Computed values

Q: What does derived from displacements and Berry phases for the dielectric response (r²SCAN) give for Gd2Si2O7 in P21/c?
A: The mean frequency of the polar vibrations is 139 cm⁻¹.

Q: What does the Boltzmann equation for a metal (on r²SCAN's electron-phonon coupling, with PBEsol's spin-orbit correction) give for Bi4As3Se in Pm?
A: The mean free path of electrons at 300 K in r2SCAN, with any correction for spin-orbit coupling is 2.6 nm, the phonon-limited resistivity at 300 K in r2SCAN, with any correction for spin-orbit coupling is 117.34 μΩ cm, the resistivity at 300 K of a square wire 8 nm wide in r2SCAN, with any correction for spin-orbit coupling is 102.3 μΩ cm, the Drude lifetime of the electrons at 300 K in r2SCAN, with any correction for spin-orbit coupling is 3.2 fs, the ratio of the highest to the lowest resistivity by direction in r2SCAN, with any correction for spin-orbit coupling is 1.81 and the phonon-limited resistivity at 300 K along the best direction in r2SCAN, with any correction for spin-orbit coupling is 83.95 μΩ cm.